We ran DFT (LDA) on ordered IrSi0.25Ge0.75 [Pm, No. 6] (keeping the Ni4SiGe3 lattice) and found that its calculated band gap is 0.00 eV.
When titanium nitride (TiN) (uniaxially strained by +2% along [001]) is calculated with GFN1-xTB (tight binding), the lowest optical phonon at the zone centre (negative if imaginary) is 240.6 cm⁻¹.
When WNb2CN2 [P-6m2, No. 187] is calculated with DFT (PBEsol), the density of states within about 0.2 eV of the Fermi level is 0.272 states/eV per atom, the Drude plasma energy (mean over directions) is 2.616 eV, the Drude plasma energy (in the basal plane) is 3.107 eV, the Drude plasma energy (along c) is 1.108 eV, the resistivity times mean free path, ρλ (mean over directions) is 24.09 10⁻¹⁶ Ω m² and the resistivity times mean free path, ρλ (in the basal plane) is 17.03 10⁻¹⁶ Ω m².
We ran DFT (PBEsol) on ordered Sn0.25Ge0.25Si0.5O2 [P1, No. 1] (biaxial ε∥ = +2.4%, (001) plane) and found that its energy relative to the unstrained cell is 0.861 meV/atom and its mean in-plane stress, positive in tension is 0.661 GPa.